Calculated properties

compound  space group  system  method  remark  ΔE_sub [eV]
trigonal Co8WTa3  P3m1  Nb(Ta) defect (next to 12 Co, 1 Ta and 3 W), substituted fraction x = 1/9  SG4  doubtful: it includes the strain energy of another functional's geometry  0.18